First-principles data

When an unsupported (100) nanosheet comprising 8 cationic layers of t-ZrO₂ (P42/nmc) (indexed on a 3.6 × 3.6 × 5.2 Å cell, with 3 HF taken up on each face per 37 Å² cell) is calculated with r2SCAN+rVV10 (remark: not checked against measurements; it may have no barrier to the lower form; sensitive to the arrangement of H; only metastable), the mean bond length of OH bound to 3 cations (at the face with the lower vacuum level) is 2.28 Å, the mean Bader charge of OH bound to 3 cations (at the face with the lower vacuum level) is -0.68 e, the mean bond length of H2O bound to 1 cation (at the face with the lower vacuum level) is 2.21 Å and the mean Bader charge of H2O bound to 1 cation (at the face with the lower vacuum level) is 0.05 e.